the aqueous cleavage of the Si-C bond of Si(CH3)3-CH3 (a cluster model of a low-k organosilicate) by OH⁻, 3 further explicit waters, etchant at 1 mol/L, direct path with no adduct
functional: ωB97M-V/SMD//B3LYP-D4
remark: this method missed its lab check; the change with temperature is unreliable; B3LYP-D4 and ωB97M-V disagree, so the saddle may be misplaced
activation free energy at 80 °C (largest rise from the reactants or any earlier minimum): 181.8 kJ mol⁻¹
log10 of the Eyring rate constant per bond (s⁻¹) at 80 °C and 1 M etchant: -14.0

γ2′-AuCd, r2SCAN cell and atomic positions, with c > a > b
functional: r2SCAN + SOC
⟨vF⟩: 14.6 ×10⁵ m/s